Task: estimate the r2SCAN+rVV10 result for BRhSr [P4/nmm].
Answer: mean Bader basin volume (Sr) 29.1 Å³, mean Bader basin volume (Rh) 17.5 Å³ and mean Bader basin volume (B) 17.6 Å³

Q: What does r2SCAN+rVV10 give for Pb2RaSe3 [Immm]?
A: The mean Bader basin volume (Ra) is 31.0 Å³, the mean Bader basin volume (Pb) is 27.3 Å³ and the mean Bader basin volume (Se) is 36.2 Å³.

Task: estimate the r2SCAN+rVV10 result for FrK2Br3 [P-3m1].
Answer: mean Bader basin volume (Fr) 44.8 Å³, mean Bader basin volume (K) 22.4 Å³ and mean Bader basin volume (Br) 48.1 Å³

Q: What does DFT (r2SCAN) give for DyGe2Ir [Immm]?
A: The mean Bader basin volume (Dy) is 16.3 Å³, the mean Bader basin volume (Ir) is 22.7 Å³ and the mean Bader basin volume (Ge) is 18.2 Å³.

Q: What does DFT (r2SCAN) give for InNdPt4 [F-43m]?
A: The mean Bader basin volume (Nd) is 17.4 Å³, the mean Bader basin volume (Pt) is 19.1 Å³ and the mean Bader basin volume (In) is 18.1 Å³.

Task: estimate the DFT (r2SCAN) result for Ca2P2Pt [C2/m].
Answer: mean Bader basin volume (Ca) 13.7 Å³, mean Bader basin volume (Pt) 25.8 Å³ and mean Bader basin volume (P) 26.1 Å³

Q: What does DFT (r2SCAN) give for scheelite-type O4VY?
A: The mean Bader basin volume (Y) is 12.0 Å³, the mean Bader basin volume (V) is 6.9 Å³ and the mean Bader basin volume (O) is 13.0 Å³.

Task: estimate the r2SCAN+rVV10 result for Na2SO4·8H2O [P-1].
Answer: mean Bader basin volume (Na) 8.4 Å³, mean Bader basin volume (H) 1.8 Å³, mean Bader basin volume (S) 3.5 Å³ and mean Bader basin volume (O) 17.3 Å³

Q: What does DFT (r2SCAN) give for AgO8P2Ta [C2/m]?
A: The mean Bader basin volume (Ag) is 25.8 Å³, the mean Bader basin volume (Ta) is 8.8 Å³, the mean Bader basin volume (P) is 2.8 Å³ and the mean Bader basin volume (O) is 16.2 Å³.

Task: estimate the DFT (r2SCAN) result for KS2Zr [R-3m].
Answer: mean Bader basin volume (K) 19.7 Å³, mean Bader basin volume (Zr) 13.7 Å³ and mean Bader basin volume (S) 28.3 Å³

Q: What does DFT (r2SCAN) give for B2W [R-3m]?
A: The mean Bader basin volume (W) is 12.4 Å³ and the mean Bader basin volume (B) is 7.5 Å³.

Task: estimate the DFT (r2SCAN) result for InPt2Rh [P4/mmm].
Answer: mean Bader basin volume (Pt) 17.5 Å³, mean Bader basin volume (Rh) 15.3 Å³ and mean Bader basin volume (In) 12.9 Å³

Task: estimate the DFT (r2SCAN) result for Cu2LaPt [R3m].
Answer: mean Bader basin volume (La) 22.2 Å³, mean Bader basin volume (Pt) 24.4 Å³ and mean Bader basin volume (Cu) 15.6 Å³

Task: estimate the DFT (r2SCAN) result for La2Rh [Cmcm].
Answer: mean Bader basin volume (La) 27.8 Å³ and mean Bader basin volume (Rh) 32.0 Å³

Task: estimate the DFT (r2SCAN) result for Ge2Rh3Zn2 [R-3m].
Answer: mean Bader basin volume (Rh) 16.3 Å³, mean Bader basin volume (Zn) 13.4 Å³ and mean Bader basin volume (Ge) 13.7 Å³

Task: estimate the DFT (r2SCAN) result for GeInO3 [C2/c].
Answer: mean Bader basin volume (In) 17.5 Å³, mean Bader basin volume (Ge) 7.8 Å³ and mean Bader basin volume (O) 14.6 Å³

Q: What does DFT (r2SCAN) give for CaAg9Bi2 [R-3m]?
A: The mean Bader basin volume (Ca) is 15.4 Å³, the mean Bader basin volume (Ag) is 20.0 Å³ and the mean Bader basin volume (Bi) is 29.1 Å³.

Task: estimate the r2SCAN+rVV10 result for HfMnTe4 [P2/m].
Answer: mean Bader basin volume (Mn) 12.7 Å³, mean Bader basin volume (Hf) 14.7 Å³ and mean Bader basin volume (Te) 36.5 Å³

Q: What does DFT (r2SCAN) give for AlCuGa [P4_2/mmc]?
A: The mean Bader basin volume (Cu) is 20.7 Å³, the mean Bader basin volume (Ga) is 17.1 Å³ and the mean Bader basin volume (Al) is 9.2 Å³.

Q: What does DFT (r2SCAN) give for Pt2Sn2Zn3 [P6_3/mmc]?
A: The mean Bader basin volume (Pt) is 23.0 Å³, the mean Bader basin volume (Zn) is 13.5 Å³ and the mean Bader basin volume (Sn) is 20.4 Å³.

Task: estimate the DFT (r2SCAN) result for RuSc3Si3 [C2/m].
Answer: mean Bader basin volume (Sc) 11.6 Å³, mean Bader basin volume (Ru) 21.6 Å³ and mean Bader basin volume (Si) 21.8 Å³

Q: What does DFT (r2SCAN) give for Co2FeSi [Fm-3m]?
A: The mean Bader basin volume (Co) is 11.1 Å³, the mean Bader basin volume (Fe) is 9.8 Å³ and the mean Bader basin volume (Si) is 11.9 Å³.

Task: estimate the r2SCAN+rVV10 result for Sr3BiI3 [Pm-3m].
Answer: mean Bader basin volume (Sr) 21.2 Å³, mean Bader basin volume (Bi) 61.4 Å³ and mean Bader basin volume (I) 56.0 Å³

Q: What does r2SCAN+rVV10 give for K4Np3S8U [R-3m]?
A: The mean Bader basin volume (K) is 20.9 Å³, the mean Bader basin volume (U) is 21.5 Å³, the mean Bader basin volume (Np) is 21.3 Å³ and the mean Bader basin volume (S) is 32.8 Å³.

Q: What does r2SCAN+U give for CsCu2F7Tl2 [I4/mmm]?
A: The mean Bader basin volume (Cs) is 26.9 Å³, the mean Bader basin volume (Tl) is 28.9 Å³, the mean Bader basin volume (Cu) is 8.9 Å³ and the mean Bader basin volume (F) is 13.1 Å³.

Task: estimate the r2SCAN+rVV10 result for K3Ce2TiS6 [C2/m].
Answer: mean Bader basin volume (K) 21.0 Å³, mean Bader basin volume (Ce) 20.3 Å³, mean Bader basin volume (Ti) 10.8 Å³ and mean Bader basin volume (S) 32.4 Å³

Task: estimate the r2SCAN+rVV10 result for C8H11Br3Ti [P-1].
Answer: mean Bader basin volume (Ti) 9.5 Å³, mean Bader basin volume (C) 9.8 Å³, mean Bader basin volume (H) 6.8 Å³ and mean Bader basin volume (Br) 39.2 Å³

Q: What does DFT (r2SCAN) give for Pd7Pt3 [C2/m]?
A: The mean Bader basin volume (Pd) is 14.3 Å³ and the mean Bader basin volume (Pt) is 16.7 Å³.

Task: estimate the r2SCAN+rVV10 result for C18H16O5 [P-1].
Answer: mean Bader basin volume (C) 9.7 Å³, mean Bader basin volume (H) 6.2 Å³ and mean Bader basin volume (O) 14.7 Å³

Q: What does r2SCAN+rVV10 give for ordered Ba3RhI0.5Br1.5 [C2/m]?
A: The mean Bader basin volume (Ba) is 30.8 Å³, the mean Bader basin volume (Rh) is 40.6 Å³, the mean Bader basin volume (I) is 47.9 Å³ and the mean Bader basin volume (Br) is 42.7 Å³.

Q: What does DFT (r2SCAN) give for Nb8RhTi2 [C2/m]?
A: The mean Bader basin volume (Ti) is 11.9 Å³, the mean Bader basin volume (Nb) is 18.1 Å³ and the mean Bader basin volume (Rh) is 21.9 Å³.

Task: estimate the r2SCAN+U+rVV10 result for Cl5CoCsPb [C2/c].
Answer: mean Bader basin volume (Cs) 38.8 Å³, mean Bader basin volume (Pb) 24.6 Å³, mean Bader basin volume (Co) 13.2 Å³ and mean Bader basin volume (Cl) 35.3 Å³